1. wurtzite gallium nitride (P6₃mc), substitutional Tc impurity at the Ga site, charge +1, spin 1/2, about Cs symmetry: r2SCAN on HSE06 geometries N↑ − N↓ summed over all Ga atoms 0.07 electrons, N↑ − N↓ summed over all N atoms 0.17 electrons, N↑ − N↓ summed over all Tc atoms 0.76 electrons